Calculated properties

formula; symmetry; case; method; remark; result
one added water molecule (whole or as two hydroxyls) in amorphous In-Zn oxide (In:Zn = 1:2); -; at a site beside a void where it rests at charge 0 as two hydroxyls, with O bonded to Zn at 1.99 Å, Zn at 2.14 Å, In at 2.27 Å, and O bonded to Zn at 2.09 Å, In at 2.17 Å; r²SCAN; "a learned potential made the glass; not checked against measurements, and a related check on crystals missed; one site in one model; includes a lasting rearrangement of the glass"; energy of two hydroxyls relative to the intact molecule -1.16 eV
otherwise adsorbate-free Ge(001)-2×1 at −1.5% in-plane strain; -; "reaction BH2* → BH* + H* (decomposition of an adsorbed fragment; the group's H moves to a surface Ge atom that is three or more bonds from its site, and its B atom bonds to a surface Ge atom that is two bonds from its site) at the two atoms of one dimer (Ge-BH2 and Ge-H), slab model with a 2.48 nm² lateral cell"; rev-vdW-DF2//r2SCAN+rVV10; "r2SCAN+rVV10 missed its lab check on barriers; a state with two lone dangling bonds may have a lower, spin-polarized form; the surface rearranged as it relaxed"; "E_act 1.76 eV; reverse activation barrier Ea(rev) 0.92 eV"
pristine Cu(111); -; reaction RuCp2 → Ru(C5H5)* + C5H5* (RuCp2 = bis(cyclopentadienyl)ruthenium), 0.88 nm² of surface per supercell; rev-vdW-DF2//r2SCAN+rVV10; "r2SCAN+rVV10 missed its lab check on barriers; the saddle may be that of another motion"; "activation energy from the adsorbed state 2.63 eV; ETS relative to the separated reactants 2.06 eV"
zinc blende AlN co-doped with 6.25% Zn and 2.08% Mo on the cation sites; -; zero external stress, random alloy modelled by one Al44Zn3MoN48 SQS; PBEsol; not checked against measurements; unit-cell parameter a 4.396 Å
beta-silicon nitride; P63/m; Mn replacing Si (Mn_Si), charge -2, spin 5/2, about Cs symmetry, nucleus: Si with 4 N at 1.65 to 1.76 Å, 3.04 Å from the atom with the most spin, mean of 2 alike; PBEsol on HSE06 geometries; -; site spin magnetisation (Voronoi-cell integration) 0.020 electrons
wurtzite Al0.75Sc0.25N with Zn on 2.08% of the cation sites and O on 2.08% of the anion sites; -; stress-free, one quasi-random Al35Sc12ZnN47O cell; r²SCAN; the same calculation in r2SCAN+rVV10 missed its lab check; squared thickness-mode coupling factor k_t² 15.0 %
(111)-oriented polar orthorhombic Hf0.5Zr0.5O2 (space group Pca2_1) between short-circuited (0001)-oriented ruthenium electrodes; -; 6 cation planes thick, ordered alloy, hcp Ru strained to fit the film, abrupt single-domain model, polarization counted from cubic fluorite, with 1/2 O added and 1/2 H added for each outermost cation at its top interface, at the top electrode; LDA on r2SCAN+rVV10 geometries; "the same calculation in r2SCAN+rVV10 missed its lab check; includes any change in the interface's bonding"; change in electron Schottky barrier height on polarization reversal (P away from minus toward the electrode) -0.27 eV
reaction NiCp2* → Ni(cyclo[CCHCHCHCH])(Cp)* + H* on Ni(111); -; -; harmonic transition-state theory on optB88-vdW//rev-vdW-DF2; the same calculation in rev-vdW-DF2 missed its lab check on barriers; "log10 kf(200 °C) in s⁻¹ 4.6; log10 kf(300 °C) in s⁻¹ 6.1; log10 kf(400 °C) in s⁻¹ 7.1; log10 of the reverse rate constant in s⁻¹ at 300 °C, per site at unit coverages -9.4; log10 of the probability of reaction per surface impingement from the gas at 300 °C 0.0"
amorphous Ga-Zn-O with Ga:Zn = 1:1; -; "O atom (bonded to 2 Ga and 1 Zn; 3.44 Å from the defect) at an O vacancy (charge 0; the missing O was bonded to 1 Ga and 2 Zn; nearest metals Ga at 1.4 Å, Zn at 1.6 Å, Zn at 2.2 Å, Ga at 3.1 Å and Ga at 3.5 Å)"; HSE06 on r2SCAN geometries; "such values missed their lab check; a learned potential made the glass"; NQCC C_Q for ¹⁷O 5.27 MHz
periodic bulk crystal of AgCl; Fm-3m; etch reaction AgCl(s) + NH3(g) → AgCl(NH3)(g); RPBE//r2SCAN+rVV10; only r2SCAN+rVV10 has a lab check's verdict; overall reaction energy per atom removed -0.08 eV
amorphous HfO2 surface bearing 6.7 OH groups per nm²; -; "reaction O-[C4H12NSi]* + HfCp(OMe)3 → O-Hf(C5H5)(OMe)2* + [C4H12NSi]OMe (HfCp(OMe)3 = (cyclopentadienyl)trimethoxohafnium) at a full inhibitor layer of bis(dimethylamino)dimethylsilane (bound by SiMe2(NMe2)2 + H* → SiC4H12N* + C2H7N; 1.7 per nm²), less one molecule per cell,, surface cell area 1.19 nm², p = 10 Pa"; transition-state theory on optB88-vdW//r2SCAN+rVV10; "not checked against measurements; one patch of a glass that a learned potential made; with estimated vibrations"; "log₁₀ of the net reaction rate per surface site (s⁻¹) at 150 °C, side reactions ignored -9.1; log₁₀ of the net reaction rate per surface site (s⁻¹) at 250 °C, side reactions ignored -6.2; log₁₀ of the net reaction rate per surface site (s⁻¹) at 350 °C, side reactions ignored -6.4"
pristine W(110); -; "H2O adsorbed on a full inhibitor layer of 3-hexyne (bound by hexyne → C6H9* + ½ H2; 3.4 per nm²), surface cell area 1.48 nm², p = 10 Pa"; transition-state theory on optB88-vdW//r2SCAN+rVV10; r2SCAN+rVV10 missed its lab check on layers' densities and losses; lg θeq for molecular adsorption at 250 °C, with no reactions considered -10.4